Calculated properties

[r2SCAN + one-dimensional multiphonon theory with HSE06 coupling] baddeleyite-type HfO2, Au_Hf center, spin state with total moment 1 μB for defect charge -4 and 0 μB for defect charge -5 (remark: it has rearranged away from the named sites; one charge is never the lowest (negative U); an unsure charge correction; other routes probably dominate; the repulsion is overstated; such values missed their lab check badly, and real capture can be far faster): direct multiphonon capture cross-section at 300 K (electron capture at charge -4) = 9.6e-23 cm²